Calculations on orthorhombic Y3Rh2Si3 [Cmcm] (r2SCAN-relaxed structure, a < b < c) with HSE06 + Boltzmann transport with a constant relaxation time (remark: the same calculation in r2SCAN missed its lab check on Hall coefficients for a constant mean free path; the mean Hall coefficient's sign depends on the scattering that is assumed) yield an ordinary weak-field Hall coefficient at 295 K (negative if electron-like) (field along a) of -1.81 ×10⁻¹⁰ m³/C, an ordinary weak-field Hall coefficient at 295 K (negative if electron-like) (field along b) of 0.269 ×10⁻¹⁰ m³/C, an ordinary weak-field Hall coefficient at 295 K (negative if electron-like) (field along c) of 2.40 ×10⁻¹⁰ m³/C and an ordinary weak-field Hall coefficient at 295 K (negative if electron-like) (averaged over directions) of 0.288 ×10⁻¹⁰ m³/C.